Calculated properties

crystal; case; theory; remark; mean ICOHP in the starting surface of the iridium–iridium back bonds that remain intact, surface Ir subsequently bonded to 1 added Cl [eV]; avg. ICOHP (Ir–Ir back bonds, intact), after modification, surface Ir bound to 1 added Cl [eV]
initially unpassivated iridium (100) surface with chlorine adsorbed to an areal density of 6.8 atoms/nm²; 1.18 nm^2 surface supercell; r2SCAN+rVV10; from a provisional projection; -1.62; -1.53